Formula, Symmetry, System, Method, Remark, Isotopic shift Δν in the harmonic approximation (³⁰Si relative to ²⁸Si at the Si atom of the defect) [1/cm]
gallium(III) phosphide (GaP), -, "(Cd(Ga)–Si(Ga)) defect complex, charge 0, Cs symmetry, local vibrational mode: the 2nd highest of 3", DFT (r2SCAN), -, -8.3
3C-SiC, F-43m, "interstitial Si, 3C polytype, charge 0, C2v symmetry, local vibrational mode: the 2nd highest of 4, mostly of atoms other than the defect's Si", DFT (r2SCAN), may lie within the host's longitudinal optical band, -2.6